Simulation summary

Crystal; Symmetry; Method; Result
rhombohedral W2NiLa2Ba2O12; R-3m; r2SCAN+U; "effective density of valence states at 300 K 3.2e+20 per cm³; distance to the next valence band of its spin 0.00 eV; distance to the valence top of the other spin 0.40 eV"
C14H19N2O2; Cc; r2SCAN+rVV10; "effective density of valence states at 300 K 8.4e+20 per cm³; distance to the next valence band of its spin 0.00 eV; distance to the valence top of the other spin 0.87 eV"
Fe5Sm3O12 garnet; -; r2SCAN+U; "effective density of valence states at 300 K 7.1e+19 per cm³; distance to the next valence band of its spin 0.00 eV; distance to the valence top of the other spin 0.15 eV"
K4PuO5; P-1; DFT (r2SCAN); "effective density of valence states at 300 K 9.5e+20 per cm³; distance to the next valence band of its spin 0.03 eV; distance to the valence top of the other spin 1.18 eV"
triclinic MgV4O10·4H2O; P-1; r2SCAN+U; "effective density of valence states at 300 K 1.9e+20 per cm³; distance to the next valence band of its spin 0.08 eV; distance to the valence top of the other spin 1.98 eV"
SrMnCl6; C2/c; r2SCAN+U+rVV10; "effective density of valence states at 300 K 3.2e+20 per cm³; distance to the next valence band of its spin 0.00 eV; distance to the valence top of the other spin 0.04 eV"
orthorhombic PuHgCsSe3; Cmcm; r2SCAN+rVV10; "effective density of valence states at 300 K 2.3e+19 per cm³; distance to the next valence band of its spin 0.06 eV; distance to the valence top of the other spin 1.17 eV"
trigonal ULi2Rb3Cl9; P-3m1; r2SCAN+U; "effective density of valence states at 300 K 3e+20 per cm³; distance to the next valence band of its spin 0.05 eV; distance to the valence top of the other spin 0.58 eV"
UOAt; P4/nmm; r2SCAN+rVV10; "effective density of valence states at 300 K 2e+20 per cm³; distance to the next valence band of its spin 0.00 eV; distance to the valence top of the other spin 2.68 eV"
monoclinic MoYCa2O6; P21/c; r2SCAN+U; "effective density of valence states at 300 K 5.2e+19 per cm³; distance to the next valence band of its spin 0.17 eV; distance to the valence top of the other spin 1.85 eV"
ScNpTiO6; P42nm; DFT (r2SCAN); "effective density of valence states at 300 K 1.8e+21 per cm³; distance to the next valence band of its spin 0.00 eV; distance to the valence top of the other spin 1.46 eV"
triclinic AlFeMn2O6; P1; r2SCAN+U; "effective density of valence states at 300 K 1.3e+20 per cm³; distance to the next valence band of its spin 0.48 eV; distance to the valence top of the other spin 1.44 eV"
rhombohedral Co3NiBaO8; R-3m; r2SCAN+U; "effective density of valence states at 300 K 2.7e+19 per cm³; distance to the next valence band of its spin 0.71 eV; distance to the valence top of the other spin 1.08 eV"
trigonal VBiCsI6; P312; r2SCAN+U+rVV10; "effective density of valence states at 300 K 2.6e+20 per cm³; distance to the next valence band of its spin 0.03 eV; distance to the valence top of the other spin 0.80 eV"
monoclinic AuNpO8Te2; C2/m; r2SCAN+rVV10; "effective density of valence states at 300 K 1.1e+21 per cm³; distance to the next valence band 0.02 eV"
triclinic Fe2K2SeS3; P1; r2SCAN+rVV10; "effective density of valence states at 300 K 7.2e+19 per cm³; distance to the next valence band of its spin 0.22 eV; distance to the valence top of the other spin 0.01 eV"
monoclinic PuLaCaN3; P21/m; DFT (r2SCAN); "effective density of valence states at 300 K 6.9e+19 per cm³; distance to the next valence band of its spin 0.00 eV; distance to the valence top of the other spin 0.96 eV"
monoclinic Ti2Sr2O5; Cc; r2SCAN+U; "effective density of valence states at 300 K 5.9e+20 per cm³; distance to the next valence band of its spin 0.00 eV; distance to the valence top of the other spin 2.96 eV"
monoclinic AmAlBa2O5; P21; DFT (r2SCAN); "effective density of valence states at 300 K 1.7e+21 per cm³; distance to the next valence band of its spin 0.00 eV; distance to the valence top of the other spin 2.78 eV"
monoclinic Pu2URb3S6; C2/m; r2SCAN+rVV10; "effective density of valence states at 300 K 4.8e+20 per cm³; distance to the next valence band of its spin 0.00 eV; distance to the valence top of the other spin 2.50 eV"
K3ScU2Se6; C2/m; r2SCAN+rVV10; "effective density of valence states at 300 K 3.7e+20 per cm³; distance to the next valence band of its spin 0.00 eV; distance to the valence top of the other spin 2.10 eV"
trigonal MoInCaF6; P-31c; r2SCAN+U; "effective density of valence states at 300 K 7.3e+19 per cm³; distance to the next valence band of its spin 0.20 eV; distance to the valence top of the other spin 0.51 eV"
triclinic YbSc3B4O12; P-1; DFT (r2SCAN); "effective density of valence states at 300 K 7.6e+19 per cm³; distance to the next valence band of its spin 0.12 eV; distance to the valence top of the other spin 0.30 eV"
monoclinic AmBrCl2; Pm; r2SCAN+rVV10; "effective density of valence states at 300 K 3.2e+20 per cm³; distance to the next valence band of its spin 0.02 eV; distance to the valence top of the other spin 0.63 eV"
monoclinic UTl2Cl5F; Cm; r2SCAN+rVV10; "effective density of valence states at 300 K 6.4e+20 per cm³; distance to the next valence band of its spin 0.09 eV; distance to the valence top of the other spin 2.08 eV"
CrTiMoO6; P42nm; r2SCAN+U; "effective density of valence states at 300 K 2.5e+20 per cm³; distance to the next valence band of its spin 0.00 eV; distance to the valence top of the other spin 0.78 eV"
triclinic NpCaLi2Br8; P-1; r2SCAN+rVV10; "effective density of valence states at 300 K 4.1e+20 per cm³; distance to the next valence band of its spin 0.03 eV; distance to the valence top of the other spin 0.28 eV"
triclinic V2P3O12; P-1; r2SCAN+U; "effective density of valence states at 300 K 7.8e+20 per cm³; distance to the next valence band of its spin 0.12 eV; distance to the valence top of the other spin 1.02 eV"
triclinic C14H22CoN4O10; P-1; r2SCAN+rVV10; "effective density of valence states at 300 K 6.9e+20 per cm³; distance to the next valence band of its spin 0.22 eV; distance to the valence top of the other spin 0.36 eV"
rhombohedral BaMnS2O8; R-3; r2SCAN+U; "effective density of valence states at 300 K 3.7e+20 per cm³; distance to the next valence band of its spin 0.10 eV; distance to the valence top of the other spin 1.29 eV"
KLi2TiCl6; P-1; r2SCAN+U+rVV10; "effective density of valence states at 300 K 3.6e+20 per cm³; distance to the next valence band of its spin 1.71 eV; distance to the valence top of the other spin 1.78 eV"
orthorhombic Ni5ZrO10B2; Pmc21; r2SCAN+U; "effective density of valence states at 300 K 3.2e+20 per cm³; distance to the next valence band of its spin 0.00 eV; distance to the valence top of the other spin 0.57 eV"